DFT (PBEsol) run on tetragonal Zr4TiC2N3 (I4/mmm) finished: density of states within about 0.2 eV of the Fermi energy = 0.306 states/eV per atom
AM05 run on TiSi (Cmmm), -1.6% biaxial strain in the (010) plane finished: density of states within about 0.2 eV of the Fermi energy = 0.563 states/eV per atom, strain energy per atom = 6.416 meV atom⁻¹, average in-plane stress (σ_xx + σ_yy)/2 (tensile > 0) = -4.124 GPa
WC run on rhombohedral HfNbCN (R3m) finished: density of states within about 0.2 eV of the Fermi energy = 0.337 states/eV per atom, average v_F = 6.559 10⁵ m/s
DFT (PBE) run on orthorhombic NbCSi (Fdd2), at 1.5 GPa finished: density of states within about 0.2 eV of the Fermi energy = 0.447 states/eV per atom
DFT (LDA) run on hcp Re (P63/mmc), +3% biaxial strain in the (11-20) plane, other dimensions held finished: density of states within about 0.2 eV of the Fermi energy = 0.866 states/eV per atom
WC run on monoclinic CoNiAl2 (P2/m), +1.5% (010) biaxial strain finished: density of states within about 0.2 eV of the Fermi energy = 0.701 states/eV per atom, average v_F = 3.378 10⁵ m/s, spin polarisation in the vicinity of the Fermi level = -36.78 %, largest atomic spin magnetic moment = 0.736 Bohr magnetons
RPBE run on VSnSe3S, sheet, +1.6% biaxial strain in its plane (remark: doubtful) finished: density of states within about 0.2 eV of the Fermi energy = 0.423 states/eV per atom, spin polarisation in the vicinity of the Fermi level = 52.30 %
DFT (PBEsol) run on tetragonal Th2Ag (I4/mcm) finished: density of states within about 0.2 eV of the Fermi energy = 1.239 states/eV per atom, G_H = 29.40 GPa, E_VRH = 78.83 GPa, C11 = 120.3 GPa, C12 = 70.47 GPa, C13 = 60.96 GPa
DFT (r2SCAN) run on famatinite Cu3SbS4 (I-42m), -1% (001) biaxial strain finished: density of states within about 0.2 eV of the Fermi energy = 0.132 states/eV per atom, strain energy per atom = 1.047 meV atom⁻¹, average in-plane stress (σ_xx + σ_yy)/2 (tensile > 0) = -0.832 GPa
DFT (r2SCAN) run on hexagonal MnRhGe (P-62m) finished: density of states within about 0.2 eV of the Fermi energy = 0.302 states/eV per atom, spin polarisation in the vicinity of the Fermi level = -39.42 %, largest atomic spin magnetic moment = 3.876 Bohr magnetons
MS2 run on monoclinic Sn2GeGa (Cm), in the unit cell of Sn2GeSi finished: density of states within about 0.2 eV of the Fermi energy = 0.421 states/eV per atom, average v_F = 9.906 10⁵ m/s
DFT (PBE) run on hexagonal CoS (P6_3/mmc), at 2 GPa finished: density of states within about 0.2 eV of the Fermi energy = 0.793 states/eV per atom
DFT (r2SCAN) run on hexagonal LuPdIn (P-62m), (0001) biaxial strain, ε_∥ = +2%, ε_⊥ = 0 finished: density of states within about 0.2 eV of the Fermi energy = 0.602 states/eV per atom, average in-plane stress (σ_xx + σ_yy)/2 (tensile > 0) = 4.301 GPa
MS2 run on AgCuSn2 (P4mm) finished: density of states within about 0.2 eV of the Fermi energy = 0.432 states/eV per atom
AM05 run on orthorhombic GaAlNSb (Pmm2) finished: density of states within about 0.2 eV of the Fermi energy = 0.320 states/eV per atom, average v_F = 7.586 10⁵ m/s
DFT (r2SCAN) run on monoclinic Nb2Mo3 (C2/m) finished: density of states within about 0.2 eV of the Fermi energy = 0.524 states/eV per atom
DFT (PBEsol) run on hexagonal BeReN2 (P6_3/mmc) finished: density of states within about 0.2 eV of the Fermi energy = 0.508 states/eV per atom
DFT (PBE) run on TaPtGe (P4/nmm) finished: density of states within about 0.2 eV of the Fermi energy = 0.675 states/eV per atom
DFT (LDA) run on HfTiN (Pmn21) finished: density of states within about 0.2 eV of the Fermi energy = 0.475 states/eV per atom
rSCAN run on TiP-type HfP finished: density of states within about 0.2 eV of the Fermi energy = 0.242 states/eV per atom
DFT (r2SCAN) run on rhombohedral CuZnSe2 (R3m), -1% (0001) biaxial strain finished: density of states within about 0.2 eV of the Fermi energy = 0.469 states/eV per atom, average v_F = 4.500 10⁵ m/s, strain energy per atom = 1.633 meV atom⁻¹, average in-plane stress (σ_xx + σ_yy)/2 (tensile > 0) = -1.216 GPa
rev-vdW-DF2 run on orthorhombic HfPtSi2 (Pmn2_1) finished: density of states within about 0.2 eV of the Fermi energy = 0.299 states/eV per atom
LAK run on tetragonal Zr3Nb2C5 (I4/mmm) finished: density of states within about 0.2 eV of the Fermi energy = 0.262 states/eV per atom
RPBE run on tetragonal NaLaRu2O6 (I-42m) finished: density of states within about 0.2 eV of the Fermi energy = 0.519 states/eV per atom, spin polarisation in the vicinity of the Fermi level = -36.81 %, largest atomic spin magnetic moment = 1.277 Bohr magnetons
DFT (PBE) run on Hf4CoCu (C2/m), -0.75% uniaxial strain along [010] finished: density of states within about 0.2 eV of the Fermi energy = 0.764 states/eV per atom, spin polarisation in the vicinity of the Fermi level = 4.96 %, largest atomic spin magnetic moment = 0.831 Bohr magnetons, strain energy per atom = 0.474 meV atom⁻¹, uniaxial stress (tension positive) = -1.229 GPa
DFT (r2SCAN) run on tetragonal ordered Fe3Ga0.5In0.5 (P4/mmm), at 10 GPa finished: density of states within about 0.2 eV of the Fermi energy = 0.379 states/eV per atom, spin polarisation in the vicinity of the Fermi level = -39.68 %, largest atomic spin magnetic moment = 2.554 Bohr magnetons
DFT (PBE) run on B2 AgMg, in the unit cell of AgCd finished: density of states within about 0.2 eV of the Fermi energy = 0.304 states/eV per atom, average v_F = 12.72 10⁵ m/s, direction-averaged Drude plasma frequency = 8.277 eV, directionally averaged resistivity–mean free path product = 9.502 10⁻¹⁶ Ω m²
DFT (PBE) run on trigonal SnCu3O4 (P3m1) finished: density of states within about 0.2 eV of the Fermi energy = 0.835 states/eV per atom
DFT (PBE) run on B2 NbRu (Pm-3m) finished: density of states within about 0.2 eV of the Fermi energy = 1.623 states/eV per atom, average v_F = 3.269 10⁵ m/s
AM05 run on monoclinic Sb4Bi3Br3 (C2/m), in the unit cell of Sb4Bi3Cl3 finished: density of states within about 0.2 eV of the Fermi energy = 0.519 states/eV per atom
DFT (PBEsol) run on MnP-type CrP, +0.75% (001) biaxial strain finished: density of states within about 0.2 eV of the Fermi energy = 0.818 states/eV per atom, strain energy per atom = 1.544 meV atom⁻¹, average in-plane stress (σ_xx + σ_yy)/2 (tensile > 0) = 2.977 GPa
DFT (PBEsol) run on Mo (Im-3m) finished: density of states within about 0.2 eV of the Fermi energy = 0.599 states/eV per atom, average v_F = 8.184 10⁵ m/s, G_H = 126.2 GPa, E_VRH = 329.3 GPa, C11 = 501.6 GPa, C12 = 170.8 GPa; vs measured: shear modulus = 125 GPa (polycrystal, 293 K), Young's modulus = 324 GPa (bcc), C11 = 460 GPa (bcc, single crystal, 298 K), C12 = 176 GPa (bcc)